Simulation summary

ωB97M-V/SMD//B3LYP-D4 predicts that aqueous H$_3$PO$_4$ attack breaking the Si-O bond of Si(CH$_2$NH$_2$)(OH)$_2$-OSiH$_3$ (cluster model of a low-k dielectric film or a silane monolayer) (3 further explicit waters, etchant at 1 mol/L, associative path) (remark: this method missed its lab check) has a Gibbs energy of the reactant complex relative to the separated reactants (25 °C) of -37.9 kJ/mol, a Gibbs energy of the first transition state relative to the separated reactants (Si-O forms, 25 °C) of -11.7 kJ/mol, a Gibbs energy of the intermediate relative to the separated reactants (adduct, 25 °C) of -20.2 kJ/mol, a Gibbs energy of the second transition state relative to the separated reactants (Si-O breaks and H transfer, 25 °C) of 11.9 kJ/mol and a Gibbs energy of the product complex relative to the separated reactants (25 °C) of -28.7 kJ/mol.
PBE0-D3(BJ)/SMD//B3LYP-D4 predicts that B–O bond cleavage in B(OH)$_2$-OSi(OH)$_3$ (a borosilicate glass cluster model) by HF in aqueous solution (6 further explicit waters, etchant at 1 mol/L, associative path) (remark: this method missed its lab check) has a Gibbs energy of the reactant complex relative to the separated reactants (25 °C) of 4.5 kJ/mol, a Gibbs energy of the first transition state relative to the separated reactants (B-F forms and H transfer, 25 °C) of 43.5 kJ/mol, a Gibbs energy of the first intermediate relative to the separated reactants (adduct, 25 °C) of 11.3 kJ/mol, a Gibbs energy of the second transition state relative to the separated reactants (H transfer, 25 °C) of 27.9 kJ/mol, a Gibbs energy of the second intermediate relative to the separated reactants (adduct, 25 °C) of 27.4 kJ/mol and a Gibbs energy of the third transition state relative to the separated reactants (B-O breaks, 25 °C) of 37.5 kJ/mol.
LC-ωPBE-D3(BJ)/SMD//B3LYP-D4 predicts that the aqueous cleavage of the In-N bond of InF2(H2O)-NHIn(OH)2(H2O) (a cluster model of InN) by HF2⁻ (3 further explicit waters, etchant at 1 mol/L, a path on which the metal first binds the new group) (remark: this method missed its lab check; includes the metal's uptake of water; the metal may hold too few waters; forms with a further bridge, which can be much lower, were left out) has a Gibbs energy of the reactant complex relative to the separated reactants (25 °C) of -51.9 kJ/mol, a Gibbs energy of the first transition state relative to the separated reactants (In-F forms and In-O breaks, 25 °C) of -20.9 kJ/mol, a Gibbs energy of the intermediate relative to the separated reactants (with the bond whole and a new group other than water on the metal, 25 °C) of -64.3 kJ/mol, a Gibbs energy of the second transition state relative to the separated reactants (In-N breaks and H transfer, 25 °C) of 6.6 kJ/mol and a Gibbs energy of the product complex relative to the separated reactants (25 °C) of -79.1 kJ/mol.
PBE0-D3(BJ)/SMD//B3LYP-D4 gives the Ge-F cleavage step Ge(OH)$_3$-F + HF + H$_3$O⁺ in water (3 further explicit waters, etchant at 1 mol/L, its parts already together, associative path) (remark: this method missed its lab check) a Gibbs energy of the reactant complex relative to the separated reactants (25 °C) of 18.2 kJ/mol, a Gibbs energy of the first transition state relative to the separated reactants (Ge-F forms and H transfer, 25 °C) of 36.2 kJ/mol, a Gibbs energy of the intermediate relative to the separated reactants (adduct, 25 °C) of 12.2 kJ/mol, a Gibbs energy of the second transition state relative to the separated reactants (Ge-F breaks and H transfer, 25 °C) of 33.0 kJ/mol and a Gibbs energy of the product complex relative to the separated reactants (25 °C) of 19.6 kJ/mol.
r²SCAN-D4/SMD//B3LYP-D4 gives the aqueous cleavage of the Si-Si bond of Si(NH2)3-SiH3 (a cluster model of silicon-rich nitride) by F⁻ (3 further explicit waters, etchant at 1 mol/L, associative path) (remark: this method missed its lab check) a Gibbs energy of the reactant complex relative to the separated reactants (25 °C) of 25.1 kJ/mol, a Gibbs energy of the first transition state relative to the separated reactants (Si-F forms, 25 °C) of 54.3 kJ/mol, a Gibbs energy of the first intermediate relative to the separated reactants (adduct, 25 °C) of 37.7 kJ/mol, a Gibbs energy of the second transition state relative to the separated reactants (Si-Si breaks, 25 °C) of 55.8 kJ/mol, a Gibbs energy of the second intermediate relative to the separated reactants (with the bond broken and a new group on the center, 25 °C) of 28.0 kJ/mol and a Gibbs energy of the third transition state relative to the separated reactants (H transfer, 25 °C) of 39.3 kJ/mol.
ωB97M-V/SMD//B3LYP-D4 predicts that the aqueous hydrolysis of the silicon model compound SiH(SiH$_3$)$_2$-SiH$_3$ at the Si-Si bond (2 further explicit waters, in pure water, direct path with no adduct) (remark: this method missed its lab check) has a Gibbs energy of the reactant complex relative to the separated reactants (25 °C) of 23.9 kJ/mol, a Gibbs energy of the transition state relative to the separated reactants (Si-O forms, Si-Si breaks and H transfer, 25 °C) of 151.9 kJ/mol and a Gibbs energy of the product complex relative to the separated reactants (25 °C) of -31.7 kJ/mol.
r²SCAN-D4/SMD//B3LYP-D4 predicts that the aqueous Ge–Si oxidation reaction between H$_2$SO$_5$ and the GeH(OH)$_2$–SiH$_3$ molecular cluster model of SiGe (3 further explicit waters, etchant at 1 mol/L, its parts already together, multistep oxidation) (remark: this method missed its lab check) has a Gibbs energy of the reactant complex relative to the separated reactants (25 °C) of -3.6 kJ/mol, a Gibbs energy of the first transition state relative to the separated reactants (Si-O forms and 2 H transfers, 25 °C) of 59.0 kJ/mol, a Gibbs energy of the first intermediate relative to the separated reactants (with the bond whole, 25 °C) of 59.9 kJ/mol, a Gibbs energy of the second transition state relative to the separated reactants (Ge-Si breaks and H transfer, 25 °C) of 66.2 kJ/mol, a Gibbs energy of the second intermediate relative to the separated reactants (with the bond broken and nothing in its place, 25 °C) of 15.5 kJ/mol and a Gibbs energy of the third transition state relative to the separated reactants (Ge-O forms, O-O breaks and 3 H transfers, 25 °C) of 27.1 kJ/mol.
PBE0-D3(BJ)/SMD//B3LYP-D4 gives the aqueous cleavage of the Si-O bond of Si(OH)-O at a corner of the cage Si4O6, whose other corners bear H (a cluster model of SiO2) by H3PO4 (3 further explicit waters, etchant at 1 mol/L, associative path) (remark: this method missed its lab check) a Gibbs energy of the reactant complex relative to the separated reactants (25 °C) of 8.9 kJ/mol, a Gibbs energy of the first transition state relative to the separated reactants (Si-O forms, 25 °C) of 37.4 kJ/mol, a Gibbs energy of the intermediate relative to the separated reactants (adduct, 25 °C) of 27.0 kJ/mol, a Gibbs energy of the second transition state relative to the separated reactants (Si-O breaks and H transfer, 25 °C) of 48.5 kJ/mol and a Gibbs energy of the product complex relative to the separated reactants (25 °C) of -57.1 kJ/mol.